HfV(BO3)2 (R-3) by r2SCAN+U -> formation energy -2.96 eV/atom
LaOSe (I41/acd), temperature: 900, bands: hse06, carriers: electrons, doping: 19 by r2SCAN's bands fitted to HSE06's (with spin-orbit coupling) -> band gap of the bands used, in HSE06 with spin-orbit coupling 1.39 eV
TaWB (Ima2), gap: HSE06, wavelength: 365, period: 100, width: 30, height: 150 by Meep, on PBEsol -> wire-grid extinction ratio at 365 nm 41.4 dB, wire-grid transmittance at 365 nm 63 %
In3GeO6 (Ia-3) by r2SCAN+rVV10 -> volume 12.4 Å³/atom
Hf2CSe MAX phase, start: r²SCAN by G₀W₀@r2SCAN -> lifetime of electrons at 2 eV by G0W0 12.2 fs, inelastic mean free path of electrons at 2 eV by G0W0 6.1 nm, lifetime of holes at 2 eV by G0W0 9.6 fs, inelastic mean free path of holes at 2 eV by G0W0 5.4 nm, inelastic mean free path of electrons at 5 eV by G0W0 1.0 nm
K3Ba2Bi5O15 (R-3m) by r2SCAN+rVV10 -> bulk modulus 127 GPa
Lu3CuO6 (P-1) by r2SCAN+U -> net magnetic moment 0.00 μB/atom
YZr2N3 (P4/nmm) by r2SCAN -> shear modulus 150 GPa, Young's modulus 367 GPa